Calculated properties

When Ta(NMe2)5 adsorbed on bare TiN(111), ending in Ti (coverage 0.68 per nm², reacted: split into TaC8H22N4 (on Ti), 2 × H (on Ti) and C2H6N (on Ti), 1 Ta-N and 2 C-H bonds opened and 1 Ta-H bond formed) is calculated with rev-vdW-DF2 (remark: the same calculation in r2SCAN+rVV10 missed its lab check; other products may be lower), the reaction energy for chemisorption from the gas, with reaction at the surface (negative = exothermic) is -7.47 eV.